Simulation summary

Nb6RuAu [Pm-3], neutral Au-on-Ru antisite, 32-atom cell, from the pure elements by DFT-PBEsol => defect formation enthalpy ΔHf 0.29 eV
orthorhombic CaCu2GaGe [Imm2, no. 44], neutral Ge monovacancy, supercell size: 25 atoms, reference: pure elements by DFT-r2SCAN => defect formation enthalpy ΔHf 1.64 eV
tetragonal Nb5W3 [P4/mmm, no. 123], neutral W on the Nb site (site 2 of 3), 32-atom supercell, Nb-rich conditions by r2SCAN+SOC (remark: doubtful: it includes the strain energy of another functional's geometry) => defect formation enthalpy ΔHf -0.06 eV
InAl2BN4 [P-42m], neutral Al-on-In antisite, 32-atom cell, from the pure elements by PBEsol+D3 (remark: doubtful: it includes the strain energy of another functional's geometry) => defect formation enthalpy ΔHf -3.58 eV
monoclinic Ga3Al3P4As2 [Cm, no. 8], neutral P on the Al site (next to 1 As and 3 P), supercell size: 36 atoms, reference: pure elements by PET-OMat-S (machine-learned potential) => defect formation enthalpy ΔHf 2.84 eV
rhombohedral IrPt3Sb8 [R-3, no. 148], neutral Pt monovacancy, supercell size: 24 atoms, reference: pure elements by PET-OMAD-S (machine-learned potential) => defect formation enthalpy ΔHf 3.21 eV
rhombohedral Pb2HfSnO6 [R3, no. 146], neutral Pb monovacancy (site 1 of 2), supercell size: 30 atoms, reference: pure elements by DFT-HSE06 => defect formation enthalpy ΔHf 4.37 eV
hexagonal InAlS3 [P63/mmc, no. 194], neutral In self-interstitial, supercell size: 30 atoms, reference: pure elements by DFT-r2SCAN => defect formation enthalpy ΔHf 2.57 eV
rhombohedral ScSnO2 [R-3m, no. 166], neutral Sc monovacancy, supercell size: 28 atoms, reference: pure elements by GAM (remark: doubtful: it includes the strain energy of another functional's geometry) => defect formation enthalpy ΔHf 6.57 eV
trigonal ordered In0.5Ga0.5P [P3m1, no. 156], neutral In monovacancy, supercell size: 36 atoms, reference: pure elements by DFT-PBEsol (remark: doubtful) => defect formation enthalpy ΔHf 3.46 eV
rhombohedral DyAl3B4O12 [R32, no. 155], neutral O monovacancy (site 1 of 3), supercell size: 40 atoms, reference: pure elements by MACE-MPA-0 (machine-learned potential) => defect formation enthalpy ΔHf 6.75 eV
monoclinic In3GaSeS3 [Pm, no. 6], neutral In monovacancy (next to 1 In, 2 S and 1 Se), supercell size: 32 atoms, reference: pure elements by DFT-r2SCAN => defect formation enthalpy ΔHf 3.81 eV
InScN2 [Pmc21], neutral Sc vacancy, 32-atom cell, from the pure elements by DFT-r2SCAN => defect formation enthalpy ΔHf 10.17 eV
triclinic Fe4PdNi7 [P-1, no. 2], neutral Pd on the Fe site (next to 3 Fe, 8 Ni and 1 Pd), supercell size: 24 atoms, reference: pure elements by SevenNet-l3i5 (machine-learned potential) => defect formation enthalpy ΔHf 0.36 eV
tetragonal SrPd2Au4 [I4/mmm, no. 139], neutral Pd monovacancy, supercell size: 28 atoms, reference: pure elements by PET-OMAD-S (machine-learned potential) => defect formation enthalpy ΔHf 1.43 eV
tetragonal BaTiNiP2 [I-4m2, no. 119], neutral Ni on the P site, supercell size: 25 atoms, reference: pure elements by DFT-HSE06 (remark: doubtful: it includes the strain energy of another functional's geometry) => defect formation enthalpy ΔHf 3.80 eV